Compound	Space group	System	Theory	Local magnetic moment of the topmost Au atoms [μ_B]
Au3F8	P21/c, monoclinic	(100) surface, terminated by F over F, F and Au	r2SCAN+rVV10	0.02